Compound, Case, Functional, Remark, Result
W(110) (clean surface), "reaction [C2H3O2]* + Hf(NEtMe)4 → NEtMe* + [C2H3O2]Hf(NEtMe)3* (Hf(NEtMe)4 = tetrakis(ethylmethylamido)hafnium) at a full inhibitor layer of acetic acid (bound by AcOH → C2H3O2* + ½ H2; 7.4 per nm²), less one molecule per cell,, 1.48 nm² surface unit cell, gas-phase pressure of 10 Pa", transition-state theory on rev-vdW-DF2//r²SCAN+rVV10, "not checked against measurements; from a constrained structure, not a true saddle; with estimated vibrations", log10 of the rate constant of the reaction from the adsorbed state in s⁻¹ (250 °C) -33.2
TiN(100) (clean surface), "O atom (bonded to H and C, and to Ti of the surface; donating an H bond to N) of intact adsorbed iPrOH, surface coverage 0.86 nm⁻²", PBEsol ΔSCF on r²SCAN+rVV10 geometries, not checked against measurements; the hole is probably overscreened in this small cell, "core-level O 1s binding-energy shift (relative to O bonded to H and C in gaseous iPrOH, after adding the adsorbate-free surface's work function) -1.59 eV"
gas-phase reaction LaCl2(OH) → LaCl2 + OH, -, a collision-limit estimate on PBE0-D3(BJ), not checked against measurements, log10 of an upper bound on the high-pressure rate constant in s⁻¹ (200 °C) -40.8; log10 of an upper bound on the high-pressure rate constant in s⁻¹ (300 °C) -30.7; log10 of an upper bound on the high-pressure rate constant in s⁻¹ (400 °C) -23.6
the reaction CH3CH* → CH3C* + H* on Cu(111), -, RPBE//rev-vdW-DF2, not checked against measurements, reaction energy (each species adsorbed separately) 0.18 eV
the reaction Al(dmap)I2* → AlI2* + dmap* on Al/Ni-terminated NiAl(110), dmap: 1-dimethylamino-2-propoxide, harmonic transition-state theory on r²SCAN+rVV10//rev-vdW-DF2, "the same calculation in rev-vdW-DF2 missed its lab check on barriers; a bond is so stretched that an adsorbate may be little more than its pieces; the barrier may be far too high, as the path may not begin at the reactant's lowest pose; DFT didn't follow the whole path", log10 of the forward rate constant in s⁻¹ (200 °C) 1.1; log10 of the forward rate constant in s⁻¹ (300 °C) 3.3; log10 of the forward rate constant in s⁻¹ (400 °C) 4.8
F-terminated Si(100)-(2×1) (one F per dimer atom), "C atom (in C2H4O2; bonded to 3 H and C) of reacted acetic acid (inserted into a surface Si-Si bond), surface coverage 0.85 nm⁻²", HSE06 ΔSCF on r²SCAN+rVV10 geometries, not checked against measurements; other products may be lower, core-level C 1s binding-energy shift (relative to C bonded to 3 H and C in gaseous AcOH) -0.55 eV
a-InGaZnO (In:Ga:Zn = 3:1:2), "O atom (bonded to 1 Ga and 3 Zn; to 1 Ga and 2 Zn without the defect; 3.69 Å from the defect) at an O vacancy holding one H (charge +1; as H on metal; the missing O was bonded to 1 In and 3 Zn; nearest metals Zn at 2.0 Å, In at 2.1 Å, Zn at 2.4 Å, Zn at 2.5 Å and Zn at 3.4 Å)", HSE06 on r²SCAN geometries, such values missed their lab check; a learned potential made the glass, quadrupole coupling C_Q of ¹⁷O 5.29 MHz
interstitial O in amorphous In-Ga-Zn oxide (In:Ga:Zn = 1:3:6), "at a site where it rests at charge 0 as a peroxide ion, with O bonded to Ga at 1.92 Å, Zn at 2.02 Å, and O bonded to Zn at 2.05 Å, Zn at 2.06 Å, In at 2.65 Å", HSE06 (relaxed in HSE06), "a learned potential made the glass; not checked against measurements, and a related check on crystals missed; one site in one model", effective correlation energy U -0.56 eV